Computed values

* Pd4Ni2SnGe2 in Pm: TPSS (remark: doubtful: it includes the strain energy of another functional's geometry) mixing enthalpy with respect to Amm2 Pd4Ni2Ge3 and Amm2 Pd4Ni2Sn3 -9.117 meV atom⁻¹
* monoclinic Pd4Ni2Sn2Ge in Pm: MACE-MPA-0 (machine-learned potential) (remark: doubtful: the cell and its end members may not have kept one structure) mixing enthalpy with respect to Amm2 Pd4Ni2Ge3 and Amm2 Pd4Ni2Sn3 11.58 meV atom⁻¹